Calculated properties

formula & system & method & remark & ΔEB(Ga 2p3/2) relative to the substrate line [eV] \\
\hline
pristine β-Ga2O3(010) & surface Ga atom (bonded to 3 O, and to O of the adsorbate; 0.1 Å below the adsorbate-free surface's top heavy atom) beside intact adsorbed iPrOH, at a coverage of 0.73/nm² & PBEsol ΔSCF on r2SCAN+rVV10 geometries & its lab check passed, but had no case like this; the surface is metastable, as it has a lower form & -0.11 \\